Task: estimate the DFT-PBEsol result for NiIrLa (space group P-6m2, hexagonal).
Answer: mean atomic volume 19.8 Å³/atom

Q: What does DFT-PBEsol give for Mo3WO12 (space group Cm)?
A: The mean atomic volume is 14.0 Å³/atom.

Task: estimate the optPBE-vdW result for SnZnSb2 (space group I-42d, tetragonal) (+2.4% (001) biaxial strain).
Answer: mean atomic volume 34.0 Å³/atom

Task: estimate the DFT (LDA) result for SnGe5Si2 (space group Cmm2).
Answer: mean atomic volume 23.2 Å³/atom

Task: estimate the DFT (LDA) result for AlSc2N (space group P63/mmc, hexagonal).
Answer: mean atomic volume 15.4 Å³/atom

Task: estimate the DFT-r2SCAN result for BiLa3O3 (space group C2/m, monoclinic).
Answer: mean atomic volume 22.5 Å³/atom

Task: estimate the DFT-PBEsol result for Zn2Ca3Na (space group P4mm, tetragonal).
Answer: mean atomic volume 28.5 Å³/atom

Task: estimate the DFT-PBEsol result for LiNa5TePo2 (space group Imm2, orthorhombic).
Answer: mean atomic volume 31.8 Å³/atom